Simulation summary

When zinc-blende SiC (3C, F-43m) with 6.25% Bi substitution on the Si sublattice (3.0×10²¹ dopants/cm³) (periodic array of neutral dopants, at the undoped r2SCAN lattice, no spin-orbit coupling) is calculated with TASK on r²SCAN geometries (remark: not checked against measurements), the band velocity relative to the undoped band's (corrected for the array's band folding, at the Fermi surface) is 0.97, the spectral weight kept by the unfolded band (at the Fermi surface) is 96 %, the share of the band on Bi (at the Fermi surface) is 10 % and the share of the band on the replaced atom before doping (at the Fermi surface) is 4.7 %.

When the aqueous conversion of [Zn(CH2N5)2(H2O)4] (octahedral, singlet, ligand bound by 2 ring N) to [Zn(CH2N5)2(H2O)2] (tetrahedral, singlet, ligand bound by 2 ring N) (balanced by liquid water; ligand, in any protonation state: 5-aminotetrazolate) is calculated with ωB97M-V/SMD//B3LYP-D4 with no outer waters (remark: not checked against measurements), the standard Gibbs energy change at 25 °C is -4.3 kJ/mol.

We ran r²SCAN+rVV10 on an iron adatom on silver (111) (remark: this method missed its lab check on barriers) and found that its hopping diffusion barrier in the easiest direction is 0.085 eV.

When gaseous Sn(NEtMe)⁻ (triplet, anion of: (ethylmethylamido)tin) is calculated with B2GP-PLYP-D3(BJ)//ωB97X-D3(BJ) (remark: the singlet is spin-contaminated, so the true gap is probably about twice this), the electronic energy of the singlet relative to the triplet is 0.18 eV.